Calculated properties

Compound	Space group	Case	Functional	Lowest zone-center optical phonon frequency (negative if imaginary) [cm-1]
monoclinic MgCaCl4	C2/m, no. 12	uniaxial strain ε = +1% along [010]	PBE+D3(BJ)	80.60